{"compound": "B3PAs2", "space_group": "Imm2, orthorhombic", "system": "(100)-plane biaxial strain: +2.4%", "method": "r2SCAN", "lowest zone-center optical phonon frequency (negative if imaginary) [cm⁻¹]": 189.1}
{"compound": "MoMnN2", "space_group": "P-6m2, hexagonal", "method": "MACE-MPA-0 (machine-learned potential)", "remark": "not the ground state", "lowest zone-center optical phonon frequency (negative if imaginary) [cm⁻¹]": 184.5}